Simulation summary

Calculations on defect chalcopyrite ZnAl₂Se₄ with the RPA on formation and cohesion (on r²SCAN's orbitals) yield a formation energy E_f at the RPA level of -1.06 eV/atom and an atomisation energy per atom within the random phase approximation (RPA) of 3.50 eV/atom. Calculations on Ni₂SnO₅ (space group Cc) with r²SCAN+U+rVV10 yield an enthalpy of formation of -1.19 eV/atom. Calculations on CoInO₃ (space group P6₃mc) with r²SCAN+U yield an incompressibility of 185 GPa. Calculations on Mn4B6PoO12 (space group I-43m) with r²SCAN+U yield a density of 4.55 g/cm3. With r²SCAN+rVV10, we obtain for Cu₂MnHfS₄ (space group C2/c) a density of 5.68 g/cm3 and a cohesive energy of the solid of 4.87 eV/atom. Calculations on Zr₂₁S₈ (space group I4/m) with r2SCAN yield a volume of 19.4 A^3/atom. Calculations on FeCrO₃ (space group R3̄) with r²SCAN+U yield a density of 5.21 g/cm3 and a signed distance to the hull of all other phases (positive above) of 5 meV per atom. Experiment gives FeCrO3 (R-3c) a density of 5 g/cm³. Calculations on La2FeTe4 (space group P-1) with r²SCAN+rVV10 yield a calculated Eg of 0.41 eV. Calculations on HfNbMn3Zn (space group P63mc) with r2SCAN yield a maximum magnetic moment on an individual atom of 3.23 Bohr magnetons, a μ_0M_s of 0.00 T, a magnitude of the spin polarization at the Fermi level of 0.00 % and a min(E_non-FM) − EFM of -127 meV per magnetic atom. Calculations on a (110)-oriented surface of Zn₁₁P₆S₂ (space group I4̄3m) with r²SCAN+rVV10 (remark: may be polar) yield a surface energy γ of 0.80 J/m². Calculations on Ba6SrBr14 (space group R-3) with the RPA on formation and cohesion (on r²SCAN's orbitals) yield a formation energy E_f at the RPA level of -2.54 eV/atom and an atomisation energy per atom within the random phase approximation (RPA) of 3.91 eV/atom. With r2SCAN, we obtain for ZnGeSiO₅ (space group Pc) a net magnetic moment μ of 0.00 μB/atom.